First-principles data

| Compound | Case | Theory | Remark | ¹¹⁵In C_Q [MHz] |
|---|---|---|---|---|
| amorphous InGaZnO4 cooled from the melt at 270 K/ps | In atom (bonded to 6 O at 2.11 to 2.39 Å), quenched, defect-free, sample ID 3 | LAK on r2SCAN geometries | such values missed their lab check, which had only other elements; a learned potential made the glass | -225 |